DFT results

At the DFT-r2SCAN level, Ca$_{13}$Mg$_{8}$Te$_{7}$O$_{42}$ (R3) (remark: without LO-TO splitting) shows a highest-frequency Γ mode without LO–TO splitting of 782 1/cm. At the DFT-r2SCAN level, Ba$_{4}$Hf$_{3}$TiO$_{12}$ (Im$\bar{3}$m) (remark: without LO-TO splitting) shows a highest-frequency Γ mode without LO–TO splitting of 803 1/cm. According to DFT-r2SCAN, post-titanite CaGe$_{2}$O$_{5}$ (remark: without LO-TO splitting) has a highest-frequency Γ mode without LO–TO splitting of 793 1/cm. According to DFT-r2SCAN, indium(I) chloride (InCl) (P6$_{3}$mc) (remark: without LO-TO splitting) has a highest-frequency Γ mode without LO–TO splitting of 231 1/cm.